Computed values

## bare GaN(10$\bar{1}$0) surface, surface Ga atom (bonded to 3 N, and to P of the adsorbate; 0.1 Å below the adsorbate-free surface's top heavy atom) beside intact adsorbed PH3, surface coverage 1.01 nm⁻²
r²SCAN+rVV10 results
smallest bond length d(Ga–N): 1.84 Å
largest bonded Ga–N distance: 1.94 Å
length of the Ga-P bond to the adsorbed species: 2.49 Å